Computed values

[PBEsol] Ni7Rh3 (space group C2/m): minimum first-shell distance around Rh = 2.493 angstrom, maximum first-shell bond length around rhodium = 2.578 angstrom